Calculated properties

According to PET-OMat-S (machine-learned potential), tetragonal Al3PtFe2 [P4/mmm, #123] has a shear modulus (VRH average) of 89.07 GPa, a modulus of elasticity (Hill average) of 228.5 GPa, a second-order elastic constant C11 of 241.8 GPa, a second-order elastic constant C12 of 151.3 GPa, a second-order elastic constant C13 of 123.8 GPa and a second-order elastic constant C33 of 295.9 GPa.
According to DFT (LDA), Pd3TaTeSe7 [Pm] (+1.2% uniaxial strain along [001]) has a N(E) within ~0.4 eV of EF of 0.404 states/eV per atom.
According to LAK, Cr3In [Pm-3n] has a volume of 14.0 Å³ per atom.
At the DFT-PBEsol level, orthorhombic Ni2PdRhMn4 [Cmmm, #65] (pressurized to 10 GPa) shows a volume of 11.1 Å³ per atom.
According to SCAN, tetragonal In2Ba3O6 [I4/mmm, #139] ((001) plane strained biaxially by -2.4%, remaining dimensions unchanged) has a computed Eg^dir of 2.141 eV.
At the PBEsol+DMFT level, trigonal Ru2PbS6 [P-31m, #162] shows a largest lasting magnetic moment of any d shell in the paramagnetic regime of 0.000 μB and an instantaneous d-shell moment (maximum over sites) of 1.387 μB.
According to DFT-PBEsol, monoclinic Al4GaInSc6N12 [Cm, #8] has a computed bandgap of 2.40 eV.
According to DFT-HSE06, cubic MoV4Ti [F-43m, #216] (remark: without LO-TO splitting) has a highest-frequency Γ mode without LO–TO splitting of 351 cm⁻¹.
At the DFT-PBEsol level, hexagonal Ga2Pu [P6/mmm, #191] shows a magnetic moment per atom of 1.84 μB per atom.
At the WC level, rhombohedral SnCrS2 [R-3m, #166] (magnetic configuration: parallel) shows a computed bandgap of 0.00 eV.
At the DFT-r2SCAN level, Pb2OSe [P4/nmm] shows a volume of 25.0 Å³ per atom.
According to DFT-HSE06, cubic Sr3BaO4 [Pm-3m, #221] has a volume of 18.2 Å³ per atom.
According to DFT-r2SCAN, hexagonal Ga2CuHf6 [P-62m, #189] has a N(E) within ~0.2 eV of EF of 0.800 states/eV per atom.
At the PBEsol+DMFT level, TaTiPtSe6 [Cm] (at 2 GPa) shows a largest lasting magnetic moment of any d shell in the paramagnetic regime of 0.248 μB, an instantaneous d-shell moment (maximum over sites) of 1.520 μB and a mass enhancement factor of 1.125.
At the DFT-HSE06 level, tetragonal InNiMg5 [P4/mmm, #123] ((001) biaxial strain, ε = +1.5%) shows a N(E) within ~0.2 eV of EF of 0.291 states/eV per atom.
At the DFT (LDA) level, Sr4BaS5 [I4/mmm] shows a formation enthalpy of -2.29 eV/atom.